Relaxed structures from a DFT study of Nb on Pd's site at the 1/2⟨110⟩ edge dislocation in Pd (Fm-3m)

They can include metastable forms and reference structures, such as a clean host or a free molecule. Learned potentials proposed many of the starting structures, and made any amorphous part.

The defect in the dipole's cell (NbPd743), relaxed in PBEsol with the first 504 atoms held:
744
Lattice="42.7653 0 0 0.0709 26.8455 2.3746 0 0 9.4982" pbc="T T T"
Pd 19.952 1.072 0.744
Pd 17.099 1.223 0.717
Pd 2.759 1.301 0.702
Pd 5.615 1.403 0.681
Pd 8.49 1.445 0.675
Pd 11.375 1.429 0.677
Pd 14.242 1.353 0.69
Pd 28.56 7.422 0.691
Pd 31.296 7.415 0.692
Pd 34.032 7.45 0.688
Pd 25.825 7.469 0.686
Pd 36.768 7.527 0.678
Pd 23.094 7.56 0.677
Pd 17.703 7.836 0.699
Pd 2.09 7.926 0.721
Pd 22.799 0.926 0.769
Pd 15.075 7.994 0.783
Pd 4.701 8.055 0.832
Pd 12.482 8.064 0.921
Pd 9.889 8.043 1.013
Pd 7.291 8.064 0.969
Pd 1.243 3.424 1.444
Pd 15.761 3.484 1.424
Pd 4.111 3.552 1.403
Pd 7.01 3.616 1.367
Pd 9.948 3.619 1.358
Pd 12.875 3.589 1.381
Pd 24.288 3.066 1.517
Pd 21.464 3.19 1.493
Pd 18.623 3.336 1.463
Pd 27.237 9.691 1.487
Pd 29.941 9.666 1.484
Pd 32.646 9.678 1.485
Pd 35.349 9.732 1.488
Pd 24.538 9.759 1.493
Pd 38.043 9.832 1.492
Pd 21.853 9.876 1.502
Pd 19.187 10.027 1.525
Pd 40.721 9.968 1.505
Pd 0.616 10.122 1.538
Pd 24.655 16.544 1.531
Pd 16.535 10.191 1.566
Pd 3.267 10.27 1.586
Pd 5.924 10.349 1.65
Pd 13.882 10.313 1.624
Pd 22.004 16.691 1.582
Pd 19.348 16.853 1.617
Pd 16.674 16.993 1.633
Pd 3.171 17.056 1.639
Pd 5.872 17.128 1.643
Pd 11.281 17.143 1.644
Pd 13.982 17.092 1.639
Pd 8.577 17.154 1.645
Pd 11.226 10.348 1.686
Pd 8.577 10.352 1.699
Pd 8.475 5.786 1.98
Pd 11.438 5.781 2
Pd 14.426 5.729 2.107
Pd 5.493 5.775 2.059
Pd 20.17 5.457 2.229
Pd 42.453 5.544 2.21
Pd 17.334 5.599 2.187
Pd 2.546 5.68 2.16
Pd 25.754 5.236 2.28
Pd 22.97 5.331 2.259
Pd 28.608 11.935 2.284
Pd 31.292 11.929 2.282
Pd 25.925 11.978 2.299
Pd 33.977 11.957 2.293
Pd 36.66 12.037 2.307
Pd 23.247 12.076 2.317
Pd 20.579 12.222 2.337
Pd 39.332 12.167 2.324
Pd 41.996 12.32 2.348
Pd 4.317 26.004 2.342
Pd 12.827 26.043 2.337
Pd 7.152 26.075 2.332
Pd 9.99 26.089 2.332
Pd 17.918 12.384 2.362
Pd 1.894 12.47 2.375
Pd 15.253 12.525 2.39
Pd 4.564 12.58 2.404
Pd 7.238 12.622 2.434
Pd 9.909 12.623 2.443
Pd 12.581 12.602 2.422
Pd 23.479 18.884 2.389
Pd 20.831 19.043 2.447
Pd 4.473 19.346 2.444
Pd 15.414 19.299 2.449
Pd 7.209 19.397 2.438
Pd 9.945 19.406 2.438
Pd 12.681 19.374 2.441
Pd 21.361 25.654 2.402
Pd 18.509 25.806 2.376
Pd 15.665 25.943 2.352
Pd 18.136 19.185 2.457
Pd 9.933 1.444 3.05
Pd 21.734 7.62 3.048
Pd 38.132 7.58 3.047
Pd 40.849 7.706 3.042
Pd 21.376 0.997 3.132
Pd 18.526 1.148 3.105
Pd 1.333 1.235 3.09
Pd 15.671 1.293 3.078
Pd 4.186 1.359 3.065
Pd 7.05 1.432 3.051
Pd 12.811 1.399 3.056
Pd 27.192 7.44 3.064
Pd 29.928 7.414 3.066
Pd 32.664 7.428 3.065
Pd 24.458 7.51 3.056
Pd 35.4 7.484 3.058
Pd 0.767 7.849 3.065
Pd 19.036 7.759 3.056
Pd 16.382 7.917 3.107
Pd 3.401 8 3.143
Pd 27.286 14.213 3.079
Pd 24.613 14.282 3.111
Pd 21.947 14.417 3.14
Pd 24.219 0.863 3.154
Pd 13.777 8.047 3.224
Pd 19.286 14.579 3.166
Pd 0.533 14.671 3.181
Pd 16.62 14.729 3.186
Pd 3.207 14.797 3.197
Pd 13.942 14.833 3.203
Pd 5.89 14.87 3.212
Pd 8.575 14.893 3.223
Pd 11.259 14.882 3.219
Pd 3.027 21.535 3.233
Pd 16.91 21.475 3.249
Pd 5.805 21.612 3.218
Pd 8.577 21.646 3.212
Pd 11.348 21.633 3.215
Pd 14.124 21.575 3.226
Pd 5.997 8.076 3.279
Pd 22.554 21.204 3.323
Pd 19.713 21.346 3.279
Pd 8.589 8.047 3.383
Pd 11.187 8.053 3.356
Pd 8.476 3.621 3.733
Pd 11.417 3.611 3.74
Pd 17.194 3.412 3.819
Pd 2.674 3.493 3.799
Pd 14.322 3.546 3.776
Pd 5.555 3.595 3.758
Pd 22.878 3.124 3.88
Pd 20.046 3.261 3.853
Pd 25.887 9.719 3.865
Pd 28.589 9.673 3.86
Pd 31.293 9.667 3.858
Pd 33.998 9.699 3.861
Pd 23.193 9.812 3.871
Pd 36.698 9.776 3.864
Pd 20.518 9.949 3.886
Pd 39.384 9.897 3.871
Pd 42.053 10.044 3.894
Pd 17.86 10.109 3.918
Pd 1.941 10.2 3.935
Pd 23.329 16.611 3.933
Pd 4.595 10.321 3.991
Pd 12.553 10.34 4.032
Pd 15.209 10.262 3.968
Pd 20.678 16.774 3.976
Pd 18.014 16.927 4.001
Pd 1.825 17.003 4.012
Pd 15.33 17.049 4.011
Pd 4.52 17.098 4.015
Pd 7.224 17.146 4.019
Pd 12.632 17.124 4.016
Pd 9.929 17.153 4.02
Pd 21.264 23.466 4.046
Pd 18.42 23.614 4.015
Pd 15.594 23.741 3.99
Pd 4.367 23.796 3.978
Pd 12.782 23.831 3.973
Pd 7.174 23.86 3.968
Pd 9.977 23.872 3.967
Pd 9.901 10.349 4.076
Pd 7.252 10.355 4.055
Pd 6.989 5.788 4.382
Pd 9.954 5.783 4.352
Pd 12.933 5.767 4.423
Pd 4.006 5.738 4.491
Pd 15.892 5.67 4.529
Pd 24.363 5.279 4.645
Pd 21.572 5.391 4.62
Pd 18.758 5.527 4.585
Pd 41.043 5.477 4.601
Pd 1.108 5.613 4.563
Pd 27.142 5.204 4.661
Pd 29.95 11.928 4.655
Pd 32.635 11.937 4.661
Pd 24.585 12.019 4.683
Pd 27.267 11.95 4.665
Pd 35.319 11.989 4.675
Pd 21.912 12.145 4.7
Pd 37.998 12.097 4.69
Pd 40.665 12.242 4.71
Pd 19.249 12.303 4.723
Pd 0.562 12.397 4.736
Pd 17.086 25.878 4.738
Pd 2.899 25.951 4.726
Pd 5.735 26.046 4.71
Pd 14.246 25.999 4.718
Pd 8.571 26.089 4.706
Pd 11.409 26.073 4.708
Pd 3.228 12.533 4.763
Pd 16.587 12.46 4.75
Pd 5.901 12.609 4.794
Pd 8.574 12.625 4.817
Pd 11.244 12.617 4.81
Pd 13.917 12.572 4.78
Pd 22.162 18.965 4.8
Pd 19.489 19.117 4.83
Pd 16.778 19.246 4.829
Pd 3.105 19.305 4.824
Pd 14.048 19.342 4.819
Pd 5.841 19.377 4.815
Pd 8.577 19.406 4.812
Pd 11.313 19.395 4.813
Pd 22.787 25.58 4.791
Pd 19.934 25.73 4.764
Pd 5.615 1.403 5.43
Pd 8.49 1.445 5.424
Pd 11.375 1.429 5.426
Pd 14.242 1.353 5.44
Pd 28.56 7.422 5.44
Pd 31.296 7.415 5.441
Pd 34.032 7.45 5.437
Pd 25.825 7.469 5.435
Pd 36.768 7.527 5.427
Pd 23.094 7.56 5.426
Pd 39.493 7.641 5.417
Pd 20.381 7.686 5.423
Pd 17.703 7.836 5.448
Pd 42.196 7.776 5.423
Pd 22.799 0.926 5.518
Pd 19.952 1.072 5.493
Pd 17.099 1.223 5.466
Pd 2.759 1.301 5.452
Pd 2.09 7.926 5.47
Pd 15.075 7.994 5.532
Pd 25.949 14.239 5.47
Pd 23.279 14.343 5.501
Pd 20.617 14.498 5.528
Pd 41.965 14.597 5.545
Pd 4.701 8.055 5.581
Pd 1.869 14.739 5.564
Pd 17.954 14.658 5.551
Pd 4.548 14.841 5.579
Pd 15.282 14.788 5.569
Pd 7.233 14.886 5.593
Pd 9.917 14.891 5.597
Pd 12.601 14.864 5.586
Pd 18.308 21.413 5.638
Pd 15.515 21.529 5.611
Pd 4.417 21.579 5.599
Pd 7.191 21.635 5.588
Pd 9.963 21.645 5.587
Pd 12.735 21.609 5.594
Pd 7.291 8.064 5.718
Pd 12.482 8.064 5.67
Pd 21.126 21.276 5.673
Pd 9.889 8.043 5.763
Pd 7.01 3.616 6.116
Pd 9.948 3.619 6.107
Pd 12.875 3.589 6.13
Pd 21.464 3.19 6.242
Pd 18.623 3.336 6.212
Pd 1.243 3.424 6.193
Pd 15.761 3.484 6.173
Pd 4.111 3.552 6.153
Pd 27.237 9.691 6.236
Pd 29.941 9.666 6.233
Pd 32.646 9.678 6.234
Pd 35.349 9.732 6.237
Pd 24.538 9.759 6.242
Pd 38.043 9.832 6.241
Pd 24.288 3.066 6.266
Pd 21.853 9.876 6.251
Pd 19.187 10.027 6.274
Pd 40.721 9.968 6.254
Pd 0.616 10.122 6.287
Pd 16.535 10.191 6.316
Pd 3.267 10.27 6.336
Pd 24.655 16.544 6.28
Pd 22.004 16.691 6.331
Pd 5.771 23.834 6.346
Pd 8.575 23.873 6.341
Pd 11.379 23.858 6.343
Pd 5.924 10.349 6.399
Pd 11.226 10.348 6.435
Pd 13.882 10.313 6.373
Pd 8.577 10.352 6.448
Pd 19.348 16.853 6.366
Pd 16.674 16.993 6.382
Pd 3.171 17.056 6.388
Pd 5.872 17.128 6.392
Pd 11.281 17.143 6.393
Pd 13.982 17.092 6.388
Pd 8.577 17.154 6.395
Pd 22.693 23.391 6.439
Pd 19.839 23.541 6.404
Pd 2.961 23.748 6.362
Pd 17.005 23.681 6.376
Pd 14.187 23.792 6.355
Pd 8.475 5.786 6.729
Pd 11.438 5.781 6.749
Pd 5.493 5.775 6.808
Pd 17.334 5.599 6.937
Pd 2.546 5.68 6.909
Pd 14.426 5.729 6.856
Pd 25.754 5.236 7.029
Pd 22.97 5.331 7.008
Pd 20.17 5.457 6.978
Pd 42.453 5.544 6.959
Pd 28.608 11.935 7.033
Pd 31.292 11.929 7.031
Pd 25.925 11.978 7.048
Pd 33.977 11.957 7.042
Pd 36.66 12.037 7.057
Pd 23.247 12.076 7.066
Pd 20.579 12.222 7.086
Pd 39.332 12.167 7.073
Pd 41.996 12.32 7.097
Pd 17.918 12.384 7.111
Pd 1.894 12.47 7.124
Pd 15.253 12.525 7.139
Pd 23.479 18.884 7.138
Pd 18.509 25.806 7.125
Pd 15.665 25.943 7.102
Pd 4.317 26.004 7.091
Pd 12.827 26.043 7.086
Pd 7.152 26.075 7.082
Pd 9.99 26.089 7.081
Pd 4.564 12.58 7.153
Pd 7.238 12.622 7.183
Pd 9.909 12.623 7.192
Pd 12.581 12.602 7.171
Pd 20.831 19.043 7.196
Pd 18.136 19.185 7.206
Pd 4.473 19.346 7.193
Pd 15.414 19.299 7.198
Pd 7.209 19.397 7.187
Pd 9.945 19.406 7.187
Pd 12.681 19.374 7.19
Pd 21.361 25.654 7.152
Pd 1.333 1.235 7.839
Pd 15.671 1.293 7.827
Pd 4.186 1.359 7.814
Pd 7.05 1.432 7.799
Pd 9.933 1.444 7.799
Pd 12.811 1.399 7.805
Pd 27.192 7.44 7.813
Pd 29.928 7.414 7.815
Pd 32.664 7.428 7.814
Pd 24.458 7.51 7.805
Pd 35.4 7.484 7.807
Pd 21.734 7.62 7.797
Pd 38.132 7.58 7.796
Pd 40.849 7.706 7.791
Pd 0.767 7.849 7.814
Pd 19.036 7.759 7.804
Pd 27.286 14.213 7.828
Pd 24.219 0.863 7.903
Pd 21.376 0.997 7.88
Pd 18.526 1.148 7.854
Pd 16.382 7.917 7.856
Pd 3.401 8 7.892
Pd 24.613 14.282 7.861
Pd 21.947 14.417 7.889
Pd 19.286 14.579 7.915
Pd 0.533 14.671 7.93
Pd 16.62 14.729 7.935
Pd 3.207 14.797 7.946
Pd 13.777 8.047 7.973
Pd 5.997 8.076 8.028
Pd 13.942 14.833 7.953
Pd 5.89 14.87 7.961
Pd 8.575 14.893 7.972
Pd 11.259 14.883 7.968
Pd 19.713 21.346 8.029
Pd 3.027 21.535 7.982
Pd 16.91 21.475 7.998
Pd 5.805 21.612 7.967
Pd 8.577 21.646 7.961
Pd 11.348 21.633 7.964
Pd 14.124 21.575 7.975
Pd 8.589 8.047 8.132
Pd 11.187 8.053 8.105
Pd 22.554 21.204 8.073
Pd 2.674 3.493 8.548
Pd 14.322 3.546 8.525
Pd 5.555 3.595 8.507
Pd 8.476 3.621 8.482
Pd 11.417 3.611 8.489
Pd 22.878 3.124 8.629
Pd 20.046 3.261 8.602
Pd 17.194 3.412 8.568
Pd 25.887 9.719 8.614
Pd 28.589 9.673 8.609
Pd 31.293 9.667 8.607
Pd 33.998 9.699 8.61
Pd 23.193 9.812 8.62
Pd 36.698 9.776 8.613
Pd 20.518 9.949 8.635
Pd 39.384 9.897 8.62
Pd 42.053 10.044 8.642
Pd 17.86 10.109 8.667
Pd 1.941 10.2 8.684
Pd 4.595 10.321 8.74
Pd 15.209 10.262 8.717
Pd 23.329 16.611 8.682
Pd 20.678 16.774 8.725
Pd 18.014 16.927 8.75
Pd 15.594 23.741 8.739
Pd 4.367 23.796 8.727
Pd 12.782 23.831 8.722
Pd 7.174 23.86 8.717
Pd 9.977 23.872 8.716
Pd 9.901 10.349 8.825
Pd 12.553 10.34 8.781
Pd 7.252 10.355 8.804
Pd 1.825 17.003 8.761
Pd 15.33 17.049 8.76
Pd 4.52 17.098 8.764
Pd 7.224 17.146 8.768
Pd 12.632 17.124 8.765
Pd 9.929 17.153 8.769
Pd 21.264 23.466 8.795
Pd 18.42 23.614 8.764
Pd 6.989 5.788 9.131
Pd 9.954 5.783 9.101
Pd 4.006 5.738 9.24
Pd 12.933 5.767 9.172
Pd 18.758 5.527 9.334
Pd 1.108 5.613 9.312
Pd 15.892 5.67 9.278
Pd 27.142 5.204 9.41
Pd 24.363 5.279 9.394
Pd 21.572 5.391 9.368
Pd 41.043 5.477 9.35
Pd 29.95 11.928 9.404
Pd 32.635 11.937 9.41
Pd 24.585 12.02 9.431
Pd 27.267 11.95 9.414
Pd 35.319 11.989 9.424
Pd 21.912 12.145 9.449
Pd 37.998 12.097 9.438
Pd 40.665 12.242 9.459
Pd 19.249 12.303 9.472
Pd 0.562 12.397 9.485
Pd 3.228 12.533 9.512
Pd 16.587 12.46 9.499
Pd 5.901 12.609 9.543
Pd 13.917 12.572 9.529
Pd 22.162 18.965 9.549
Pd 22.787 25.58 9.54
Pd 19.934 25.73 9.513
Pd 17.086 25.878 9.487
Pd 2.899 25.951 9.474
Pd 5.735 26.046 9.459
Pd 14.246 25.999 9.467
Pd 8.571 26.089 9.455
Pd 11.409 26.073 9.457
Pd 8.574 12.625 9.566
Pd 11.244 12.617 9.559
Pd 19.489 19.117 9.579
Pd 16.778 19.246 9.578
Pd 3.105 19.305 9.573
Pd 14.048 19.342 9.568
Pd 5.841 19.377 9.564
Pd 8.577 19.406 9.561
Pd 11.313 19.395 9.562
Pd 39.493 7.641 10.166
Pd 20.381 7.686 10.172
Pd 42.196 7.776 10.172
Pd 25.949 14.239 10.219
Pd 23.279 14.343 10.25
Pd 20.617 14.498 10.277
Pd 41.965 14.597 10.294
Pd 1.869 14.739 10.313
Pd 17.954 14.658 10.3
Pd 4.548 14.841 10.328
Pd 15.282 14.788 10.318
Pd 7.233 14.886 10.342
Pd 9.917 14.891 10.346
Pd 12.601 14.864 10.335
Pd 4.417 21.579 10.348
Pd 7.191 21.635 10.337
Pd 9.963 21.645 10.336
Pd 12.735 21.609 10.343
Pd 21.126 21.276 10.422
Pd 18.308 21.413 10.386
Pd 15.515 21.529 10.36
Pd 2.961 23.748 11.111
Pd 17.005 23.681 11.125
Pd 5.771 23.834 11.095
Pd 14.187 23.792 11.104
Pd 8.575 23.873 11.09
Pd 11.379 23.858 11.092
Pd 22.693 23.391 11.188
Pd 19.839 23.541 11.153
Pd 42.671 1.162 0.729
Pd 28.477 0.744 0.797
Pd 31.31 0.742 0.802
Pd 25.639 0.809 0.789
Pd 34.149 0.79 0.802
Pd 36.987 0.89 0.781
Pd 39.823 1.016 0.753
Pd 27.097 2.982 1.533
Pd 29.897 2.955 1.541
Pd 32.704 2.971 1.535
Pd 35.517 3.039 1.524
Pd 38.336 3.152 1.506
Pd 41.162 3.279 1.476
Pd 27.313 16.476 1.465
Pd 35.272 16.505 1.517
Pd 37.925 16.637 1.571
Pd 40.579 16.795 1.611
Pd 0.483 16.94 1.632
Pd 28.673 18.77 2.136
Pd 31.273 18.769 2.118
Pd 39.644 5.414 2.242
Pd 33.867 18.737 2.233
Pd 28.528 5.186 2.291
Pd 31.299 5.18 2.292
Pd 34.073 5.218 2.283
Pd 36.853 5.3 2.268
Pd 26.082 18.766 2.264
Pd 36.464 18.833 2.364
Pd 39.101 18.988 2.439
Pd 27.078 25.414 2.45
Pd 32.87 25.379 2.448
Pd 24.215 25.512 2.43
Pd 35.669 25.455 2.436
Pd 38.537 25.597 2.409
Pd 41.399 25.745 2.384
Pd 1.48 25.888 2.362
Pd 41.788 19.131 2.46
Pd 1.74 19.254 2.455
Pd 29.969 25.376 2.451
Pd 38.404 0.948 3.141
Pd 41.245 1.088 3.115
Pd 29.957 14.196 3.059
Pd 32.628 14.201 3.072
Pd 35.303 14.247 3.102
Pd 37.973 14.365 3.13
Pd 29.894 0.734 3.173
Pd 27.059 0.768 3.169
Pd 32.729 0.757 3.176
Pd 35.569 0.832 3.166
Pd 40.635 14.518 3.157
Pd 37.332 21.15 3.339
Pd 40.192 21.291 3.289
Pd 0.237 21.424 3.259
Pd 25.472 21.08 3.409
Pd 34.375 21.058 3.428
Pd 28.459 21.039 3.507
Pd 31.423 21.033 3.514
Pd 42.582 3.351 3.836
Pd 28.639 16.471 3.812
Pd 31.288 16.468 3.804
Pd 25.694 3.017 3.901
Pd 28.5 2.959 3.913
Pd 31.304 2.953 3.913
Pd 34.11 3.002 3.9
Pd 36.923 3.088 3.889
Pd 39.745 3.211 3.866
Pd 25.984 16.498 3.873
Pd 33.942 16.473 3.858
Pd 36.601 16.558 3.92
Pd 39.252 16.715 3.968
Pd 41.912 16.87 3.999
Pd 38.633 23.409 4.048
Pd 41.486 23.556 4.023
Pd 1.552 23.69 3.999
Pd 27.018 23.224 4.126
Pd 29.952 23.202 4.134
Pd 32.905 23.215 4.106
Pd 24.128 23.321 4.086
Pd 35.747 23.279 4.071
Pd 29.973 18.777 4.484
Pd 32.573 18.755 4.54
Pd 38.246 5.353 4.631
Pd 27.377 18.756 4.567
Pd 29.914 5.176 4.667
Pd 32.686 5.192 4.663
Pd 35.462 5.254 4.651
Pd 24.785 18.811 4.708
Pd 35.17 18.762 4.679
Pd 42.821 25.818 4.747
Pd 37.778 18.908 4.785
Pd 40.44 19.062 4.83
Pd 0.378 19.196 4.834
Pd 28.521 25.386 4.824
Pd 31.406 25.379 4.828
Pd 34.271 25.436 4.841
Pd 25.647 25.455 4.816
Pd 37.118 25.531 4.8
Pd 39.969 25.67 4.768
Pd 28.622 14.201 5.44
Pd 31.291 14.195 5.435
Pd 28.476 0.744 5.547
Pd 31.314 0.735 5.549
Pd 25.64 0.809 5.537
Pd 34.149 0.788 5.54
Pd 36.984 0.883 5.529
Pd 39.824 1.017 5.503
Pd 42.671 1.162 5.478
Pd 33.965 14.214 5.461
Pd 36.639 14.297 5.492
Pd 39.304 14.44 5.518
Pd 41.598 21.36 5.649
Pd 1.632 21.483 5.62
Pd 24.002 21.134 5.734
Pd 35.883 21.094 5.743
Pd 38.773 21.222 5.683
Pd 26.972 21.048 5.843
Pd 29.938 21.037 5.895
Pd 32.89 21.04 5.862
Pd 41.16 3.279 6.226
Pd 27.312 16.476 6.214
Pd 29.963 16.472 6.174
Pd 32.613 16.463 6.199
Pd 29.904 2.948 6.287
Pd 27.099 2.982 6.283
Pd 32.708 2.967 6.283
Pd 35.514 3.036 6.272
Pd 38.33 3.145 6.252
Pd 35.272 16.501 6.267
Pd 37.925 16.636 6.321
Pd 40.58 16.795 6.36
Pd 0.483 16.94 6.382
Pd 40.063 23.484 6.414
Pd 0.136 23.626 6.386
Pd 28.48 23.208 6.514
Pd 31.404 23.204 6.517
Pd 34.333 23.231 6.491
Pd 25.57 23.262 6.482
Pd 37.217 23.34 6.451
Pd 28.673 18.77 6.886
Pd 31.273 18.771 6.868
Pd 28.529 5.184 7.04
Pd 31.3 5.177 7.04
Pd 34.073 5.216 7.033
Pd 36.852 5.298 7.016
Pd 39.642 5.412 6.991
Pd 33.865 18.736 6.976
Pd 26.082 18.766 7.013
Pd 36.463 18.835 7.114
Pd 41.397 25.746 7.133
Pd 1.478 25.887 7.11
Pd 39.101 18.988 7.189
Pd 41.787 19.133 7.21
Pd 1.74 19.255 7.204
Pd 27.08 25.413 7.198
Pd 29.956 25.378 7.204
Pd 32.837 25.39 7.212
Pd 24.217 25.512 7.179
Pd 35.699 25.469 7.198
Pd 38.55 25.6 7.162
Pd 29.956 14.196 7.808
Pd 32.627 14.198 7.82
Pd 29.895 0.733 7.923
Pd 27.057 0.77 7.919
Pd 32.732 0.752 7.924
Pd 35.565 0.827 7.914
Pd 38.403 0.948 7.891
Pd 41.248 1.089 7.866
Pd 35.304 14.246 7.852
Pd 37.973 14.365 7.88
Pd 40.635 14.518 7.906
Pd 40.186 21.295 8.044
Pd 0.234 21.424 8.009
Pd 37.333 21.156 8.089
Pd 34.404 21.036 8.162
Pd 25.476 21.08 8.159
Pd 28.467 21.041 8.262
Pd 31.416 21.034 8.266
Pd 36.922 3.087 8.638
Pd 39.744 3.21 8.614
Pd 42.582 3.351 8.585
Pd 25.984 16.498 8.622
Pd 28.639 16.472 8.561
Pd 31.287 16.465 8.553
Pd 33.942 16.467 8.606
Pd 25.694 3.018 8.65
Pd 28.501 2.959 8.661
Pd 31.304 2.952 8.662
Pd 34.11 2.994 8.655
Pd 36.6 16.563 8.67
Pd 39.252 16.715 8.716
Pd 41.912 16.87 8.748
Pd 1.552 23.69 8.747
Pd 24.128 23.32 8.834
Pd 38.632 23.413 8.817
Pd 41.486 23.558 8.776
Pd 27.019 23.225 8.877
Pd 29.951 23.205 8.904
Pd 32.904 23.198 8.908
Pd 35.747 23.271 8.873
Pd 29.973 18.779 9.234
Pd 32.573 18.746 9.282
Pd 27.377 18.758 9.316
Pd 29.914 5.176 9.415
Pd 32.686 5.191 9.412
Pd 35.462 5.253 9.4
Pd 38.246 5.354 9.379
Pd 35.164 18.769 9.427
Pd 24.785 18.811 9.457
Pd 37.779 18.909 9.533
Pd 39.974 25.674 9.524
Pd 42.823 25.819 9.497
Pd 40.439 19.063 9.58
Pd 0.378 19.196 9.583
Pd 28.515 25.389 9.58
Pd 31.403 25.38 9.579
Pd 34.269 25.41 9.593
Pd 25.645 25.455 9.566
Pd 37.121 25.533 9.551
Pd 28.622 14.201 10.189
Pd 31.292 14.194 10.185
Pd 33.965 14.215 10.21
Pd 36.639 14.299 10.24
Pd 39.304 14.44 10.267
Pd 38.762 21.225 10.439
Pd 41.6 21.36 10.398
Pd 1.634 21.482 10.368
Pd 23.999 21.134 10.481
Pd 35.84 21.1 10.516
Pd 26.966 21.049 10.591
Pd 32.919 21.043 10.612
Pd 29.942 21.042 10.653
Pd 29.964 16.471 10.923
Pd 32.613 16.463 10.949
Pd 0.143 23.626 11.134
Nb 34.333 23.205 11.236
Pd 25.565 23.262 11.231
Pd 37.168 23.336 11.202
Pd 40.065 23.484 11.163
Pd 28.477 23.21 11.265
Pd 31.451 23.202 11.264
